compound & symmetry & theory & highest spin magnetic moment among all atomic sites [μ_B] \\
\hline
AgMn₂InTe₄ & I4̄2m & LDA & 4.593 \\